| compound | symmetry | case | functional | electron affinity [eV] | experiment |
|---|---|---|---|---|---|
| (11-20)-oriented ordered Ga0.5Al0.5P surface | R3m | film thickness 7.7 Å | PW91 | 4.32 | - |
| (11-20)-oriented ordered AlAs0.5Sb0.5 surface | P3m1 | film thickness 6.3 Å | DFT-PBEsol | 4.42 | - |
| mohite (Cu2S3Sn) | - | (010) slab, film thickness 17.1 Å | DFT-PBEsol | 4.91 | - |
| (111)-oriented cubic CdF2 surface | - | film thickness 6.3 Å | HSE06@PBE | 4.77 | CdF2 (fluorite, Fm-3m): electron affinity 4 eV (single crystal, photoemission yield) |